Computed values

PBE run on CaCdSSe (Pmm2) finished: total (electronic + ionic) dielectric constant = 8